Sc4SeS2 (space group Cmcm), (023) surface by r2SCAN+rVV10 => surface energy per unit area 1.05 J/m2